Computed values

Formula & Symmetry & System & Method & Remark & Result \\
\hline
Si2N2O & Cmc21 & Cu on Si's site, charge +1, spin 2, about C1 symmetry, nucleus: N with 2 Si at 1.74 to 1.75 Å and 1 Cu at 1.97 Å, 1.97 Å from the atom with the most spin & PBEsol on HSE06 geometries & - & ¹⁴N Fermi contact hyperfine constant 10.8 MHz; ¹⁴N anisotropic hyperfine constant b (A∥ = a + 2b) 5.10 MHz; ¹⁴N quadrupole coupling constant e²qQ/h 1.75 MHz; spin-up minus spin-down electron count in the atom's Voronoi cell 0.700 electrons \\
Pb2P3O10 & Cm, monoclinic & r²SCAN meta-GGA geometry, axes labelled b, a, c from longest to shortest & r2SCAN + Boltzmann transport with a constant mean free path & this method missed its lab check; a component's sign depends on the scattering that is assumed; so anisotropic that a polycrystal's value can lie far from the mean & direction-averaged ordinary low-field Hall coefficient R_H at 295 K (negative for electrons) 5.11 ×10⁻¹⁰ m³/C \\